{"formula": "Al6PAs3Sb2", "sg": "#25", "case": "neutral vacancy on the Sb sublattice (site 1 of 2), 24-atom cell, chemical potentials of the pure elements", "xc": "SevenNet-0 (machine-learned potential)", "defect formation energy [eV]": 2.28}
{"formula": "ScCu2N2Cl", "sg": "P-6m2", "case": "neutral N vacancy, 24-atom cell, from the pure elements", "xc": "DFT-PBEsol", "defect formation energy [eV]": -0.91}